{"formula": "amorphous InGaZnO4 (cooled at 270 K/ps)", "case": "9 non-hydroxyl O atoms (those within 4 Å of the defect) at interstitial H (charge -1; as a hydroxyl; nearest metals Ga at 2.2 Å, In at 2.6 Å, In at 2.6 Å, Zn at 2.9 Å and In at 3.4 Å)", "xc": "r²SCAN", "remark": "not checked against measurements; a learned potential made the glass; it may ionize in a larger cell; metals trap two of the electrons, and in HSE06 such forms are almost never as stable as charge +1; without the cell's charged background, about 0.2 eV higher per unit of positive charge", "mean initial-state ΔEB(O 1s) relative to the same atoms with no defect [eV]": -0.16}